Computed values

wurtzite AlN (space group P63mc), Ge on Al's site next to Ti on Al's site, charge +1, spin 1/2, about Cs symmetry, nucleus: Al with 4 N at 1.87 to 1.90 Å, 3.16 Å from the atom with the most spin, mean of 2 alike / PBEsol on HSE06 geometries / ²⁷Al quadrupolar coupling constant 2.03 MHz / spin density integrated over the atom's Voronoi cell 0.004 electrons
sapphire (alumina), Ru_Al, charge +2, spin 3/2, about C3 symmetry, nucleus: Al with 6 O at 1.80 to 2.08 Å, 2.74 Å from the atom with the most spin / HSE06 / ²⁷Al quadrupolar coupling constant 8.70 MHz / electric field gradient asymmetry parameter 0.00 / spin density integrated over the atom's Voronoi cell 0.002 electrons